Calculated properties

Calculations on interstitial He at the Lomer edge dislocation in carbon (Fd3̄m) (Burgers vector 1/2⟨110⟩, line along ⟨110⟩, glide plane (001), core structure: 5/7 ring, one defect per 10.1 Å of line) with HSE06 on r2SCAN geometries (remark: not checked against measurements; the crystal between the cell's cores is strongly sheared) yield a ground-state charge of the core-segregated defect with EF at the middle of the band gap of 0.00 e, a lowest-formation-energy charge state in the bulk crystal, EF at midgap of 0.00 e and an ε(0/-1) − E_VBM,bulk at the core of 4.01 eV.
With HSE06 on r2SCAN geometries, we obtain for Cr on Ge's site at the perfect screw dislocation in Ge (Fd-3m) (Burgers vector 1/2⟨110⟩, line along ⟨110⟩, core structure: glide set, reconstructed with a double period, one defect per 16.1 Å of line) (remark: not checked against measurements; an electronic state is unsure) a lowest-formation-energy charge state in the dislocation core, EF − EV = 48% of Eg of -1 e, a ground-state charge of the defect in bulk material away from the dislocation, Fermi level 48% of the gap above the valence band edge of -1 e, a Fermi level above the bulk VBM at which the defect in the bulk changes between charge states 0 and -1 of 0.36 eV and a Fermi level above the bulk VBM at which the defect in the bulk changes between charge states -1 and -2 of 0.74 eV.
With HSE06 on r2SCAN geometries, we obtain for Ge on As's site at the As core of the perfect 60° dislocation in gallium arsenide (F4̄3m) (Burgers vector 1/2⟨110⟩, line along ⟨110⟩, glide plane (111), core structure: glide set, with a 5/7 ring and a single period, one defect per 16.0 Å of line) (remark: not checked against measurements) a ground-state charge of the core-segregated defect with EF at the middle of the band gap of 1 e and a lowest-formation-energy charge state in the bulk crystal, EF at midgap of -1 e.
With HSE06 on r2SCAN geometries, we obtain for Fe on Si's site at the Si core of the Lomer edge dislocation in silicon carbide (F4̄3m) (Burgers vector 1/2⟨110⟩, line along ⟨110⟩, glide plane (001), core structure: 5/7 ring, one defect per 12.3 Å of line) (remark: not checked against measurements; the crystal between the cell's cores is strongly sheared) a ground-state charge of the core-segregated defect with EF at the middle of the band gap of -1 e, a lowest-formation-energy charge state in the bulk crystal, EF at midgap of -1 e, an ε(+1/0) − E_VBM,bulk at the core of 0.46 eV, an ε(0/-1) − E_VBM,bulk at the core of 1.09 eV, a Fermi level above the bulk VBM at which the defect in the bulk changes between charge states +2 and +1 of 0.12 eV and a Fermi level above the bulk VBM at which the defect in the bulk changes between charge states +1 and 0 of 0.57 eV.
Calculations on Ir on Si's site at the 90° Shockley partial in silicon (Fd3̄m) (Burgers vector 1/6⟨112⟩, line along ⟨110⟩, glide plane (111), core structure: glide set, with the double-period reconstruction, one defect per 15.4 Å of line) with HSE06 on r2SCAN geometries (remark: not checked against measurements) yield a ground-state charge of the core-segregated defect with EF at the middle of the band gap of -1 e, a lowest-formation-energy charge state in the bulk crystal, EF at midgap of 1 e, an ε(+1/0) − E_VBM,bulk at the core of 0.15 eV, an ε(0/-1) − E_VBM,bulk at the core of 0.25 eV, a Fermi level above the bulk VBM at which the defect in the bulk changes between charge states +1 and 0 of 0.61 eV and a Fermi level above the bulk VBM at which the defect in the bulk changes between charge states 0 and -1 of 0.93 eV.
Calculations on an extra Ir atom in amorphous La2O3 (Fermi level at mid-gap) with DD-PBE0 on r2SCAN geometries (remark: not checked against measurements; a learned potential made the glass) yield an equilibrium charge state of 2 e.
With PBEsol on r2SCAN geometries, we obtain for an extra Ge atom in amorphous SiOCN with 11% H (Fermi level at mid-gap) (remark: not checked against measurements; the glass is a bond-switching model; no lower charge was tried) an equilibrium charge state of 0.00 e.
Calculations on aluminum interstitial in amorphous GeS₂ (Fermi level at mid-gap) with DD-PBE0 on r2SCAN geometries (remark: not checked against measurements; a learned potential made the glass; the cell was lower at charge 0, which isn't counted; the guest binds to a flaw of the glass in some cells) yield an equilibrium charge state of 1 e.
With HSE06 on r2SCAN geometries, we obtain for Ge on In's site at the In core of the 30° Shockley partial in indium phosphide (F4̄3m) (Burgers vector 1/6⟨112⟩, line along ⟨110⟩, glide plane (111), core structure: glide set, with its core atoms paired along the line, one defect per 16.7 Å of line) (remark: not checked against measurements) a lowest-formation-energy charge state in the dislocation core, EF − EV = 65% of Eg of 1 e and a ground-state charge of the defect in bulk material away from the dislocation, Fermi level 65% of the gap above the valence band edge of 1 e.
With r2SCAN+rVV10 on r2SCAN geometries, we obtain for nickel interstitial in amorphous Ta₂O₅ (Fermi level at mid-gap) (remark: not checked against measurements; a learned potential made the glass) an equilibrium charge state of 2 e.
Calculations on an extra Ni atom in amorphous SiOₓ with x = 1.5 (Fermi level at mid-gap) with r2SCAN+rVV10 on r2SCAN geometries (remark: not checked against measurements; the glass is a bond-switching model) yield an equilibrium charge state of 0.00 e.